crystal; symmetry; system; method; remark; E(pair) − E(isolated defects) [eV]
triclinic Ta₃Re₃S₁₁Cl; P1̄, triclinic; dopants far apart; PET-OMat-S (machine-learned potential); doubtful: it includes the strain energy of another functional's geometry; -0.088
rhombohedral tantalum bismuth sulfide Ta₄BiS₇; R3̄m, rhombohedral; dopants far apart; r²SCAN+D3(BJ); doubtful; -0.116
monoclinic strontium aluminum tin silicide Sr₉Al₈SnSi₁₈; C2/m, monoclinic; dopants far apart; SOGGA11; doubtful: it includes the strain energy of another functional's geometry; 0.053
Mg11ScB4N12; Cm; close pair; HSE06; doubtful: it includes the strain energy of another functional's geometry; -0.365
Ga14Se7Bi2Te12; P1; middle pair; WC; doubtful: it includes the strain energy of another functional's geometry; -0.006
triclinic ordered Ta₀.₂₅Nb₁.₇₅C; P1̄, triclinic; dopants far apart; PBEsol; doubtful: the cells may differ in a second way, such as a distortion that only some of them made, so their differences needn't come from the stated change; 0.000
triclinic indium silver telluride InAg₈Te₆; P1, triclinic; dopants far apart; r2SCAN; doubtful: the cells may differ in a second way, such as a distortion that only some of them made, so their differences needn't come from the stated change; 0.187
triclinic Y₃Sc₂AlPN₅; P1, triclinic; middle dopant pair; MS0; doubtful: it includes the strain energy of another functional's geometry; 0.451
Hg3Zn12S3As2Se10; Cm; middle pair; PBEsol+D3(BJ); doubtful: it includes the strain energy of another functional's geometry; 0.130
tetragonal W₈Ge₂GaSi₁₃; I4mm, tetragonal; near configuration; mBEEF; doubtful: it includes the strain energy of another functional's geometry; 0.170
monoclinic intermetallic Nb₁₂Al₁₃Co; Cm, monoclinic; near configuration; r2SCAN; doubtful; 1.007
monoclinic Ga₂Al₅SiP₂Sb₆; Cm, monoclinic; near configuration; PBEsol; doubtful: the reference from which the result counts may be unsound; -0.179